[PET-OMat-S (machine-learned potential)] As2Cu3I2Ta (Cm, monoclinic): bulk modulus = 24 GPa